Calculated properties

* Ba2SrNa (space group Cmmm): PBEsol (remark: doubtful: it relaxed to a cell whose proportions differ from the given one's by over 8%) ρ<sub>0λ</sub> within the basal plane 23.84 10⁻¹⁶ Ω m², (ρλ)_c 30.34 10⁻¹⁶ Ω m²
* gallium silicide (GaSi<sub>5</sub>) (space group P-3m1): PBEsol density ρ 3.948 g/cm^3, mean nearest-neighbor separation 2.688 Å, lattice constant a 2.734 Å, average Si-site bond length (12 nearest neighbors) 2.734 Å